intermetallic LiTi3Ga4 (P-4m2) was studied in r²SCAN, where its formation enthalpy equals -0.33 eV atom⁻¹.

the potassium lithium beryllium chloride KLiBe2Cl6 (C2/c) (spin-restricted) was studied in PBE, where its formation enthalpy equals -1.65 eV atom⁻¹.

Within r2SCAN+rVV10, lead chloride iodide (Amm2) is found to have a formation enthalpy of -1.08 eV atom⁻¹.

Within r²SCAN, the calcium tungsten carbide Ca2WC2 (Pnma) is found to have a formation enthalpy of 0.05 eV atom⁻¹.

Within PBEsol, t-hafnium oxide is found to have a formation enthalpy of -3.52 eV atom⁻¹. Experiment gives HfO2 (phase not stated) a formation enthalpy of -1110 kJ/mol.

the barium iron beryllium hydride BaFeBe2H8 (R-3m) was studied in r²SCAN, where its formation enthalpy equals -0.13 eV atom⁻¹.

Within r2SCAN+U, the strontium calcium iron oxide Sr2Ca2Fe4O11 (C2) is found to have a formation enthalpy of -2.28 eV atom⁻¹.

intermetallic Sr12Ni2Sn5 (P-6) was studied in r²SCAN, where its formation enthalpy equals -0.51 eV atom⁻¹.

Within r²SCAN, intermetallic Y3Pt4Al7 (Immm) is found to have a formation enthalpy of -1.02 eV atom⁻¹.

the calcium bismuth fluoride CaBiF7 (P21) was studied in r²SCAN, where its formation enthalpy equals -2.74 eV atom⁻¹.

Within r²SCAN, the potassium chromium sulfide K2CrS2 (Immm) is found to have a formation enthalpy of -1.18 eV atom⁻¹.

Within r²SCAN, the sodium vanadium hydride NaVH4 (P4mm) is found to have a formation enthalpy of -0.20 eV atom⁻¹.

Within PBE, Ba3SiS5 (I4/mcm) is found to have a formation enthalpy of -1.74 eV atom⁻¹.

Within r²SCAN, the iron nickel phosphide Fe3NiP4 (Pmc21) is found to have a formation enthalpy of -0.43 eV atom⁻¹.

KY2BiS6 (Cm) was studied in HSE06+D3, where its formation enthalpy equals -1.52 eV atom⁻¹.

Within r2SCAN+rVV10, Nd(OH)3·H2O (Pnma) is found to have a formation enthalpy of -1.76 eV atom⁻¹.

CsTiO(PO4) (P-3) was studied in r²SCAN, where its formation enthalpy equals -2.71 eV atom⁻¹.

intermetallic Hf3PdAu2Al3 (I-4m2) was studied in r²SCAN, where its formation enthalpy equals -0.57 eV atom⁻¹.

the lanthanum magnesium antimonide La2Mg3Sb4 (P-3m1) was studied in r2SCAN+rVV10, where its formation enthalpy equals -0.92 eV atom⁻¹.

Within r²SCAN, MoMnSi (Amm2) is found to have a formation enthalpy of -0.23 eV atom⁻¹.

the sodium platinum sulfide Na2PtS2 (Immm) was studied in r²SCAN, where its formation enthalpy equals -1.01 eV atom⁻¹.

RbHgI3 (R-3) was studied in r²SCAN, where its formation enthalpy equals -0.83 eV atom⁻¹.

Na7Fe2O2Cl9 (C2/m) was studied in r2SCAN+U, where its formation enthalpy equals -1.82 eV atom⁻¹.

Within PBE, the palladium tin fluoride PdSnF6 (R-3) is found to have a formation enthalpy of -1.94 eV atom⁻¹.